Computed values

compound	space group	system	method	result
Y2TaPd9	No. 123	neutral palladium-site vacancy (site 4 of 4), calculated in a cell of 24 atoms	r2SCAN+rVV10+SOC	DOS within ~0.4 eV of EF 0.203 states/eV per atom
Ba2Co3O5	Immm	-	OFR2	DOS within ~0.4 eV of EF 0.604 states/eV per atom; spin polarisation of the electronic states near the Fermi level -51.66 %; highest spin moment of any atom 2.155 Bohr magnetons